crystal; case; method; remark; energy of the transition state with respect to the separated reactants [eV]; activation energy from the adsorbed state [eV]; transition-state destabilization by the inhibitor (positive if raised), inhibited minus uninhibited surface at their respective best sites [eV]
clean copper (111) surface; "reaction HfCp(OMe)3 → Hf(C5H5)(OMe)2* + OMe* (HfCp(OMe)3 = (cyclopentadienyl)trimethoxohafnium) at a full inhibitor layer of acetic acid (bound by AcOH → C2H3O2* + ½ H2; 6.7 per nm²), simulation cell cross-section 1.48 nm²"; optB88-vdW//r²SCAN+rVV10; "not checked against measurements; an unconfirmed saddle; the inhibitors move aside, over an unknown barrier"; 1.52; 2.14; 1.88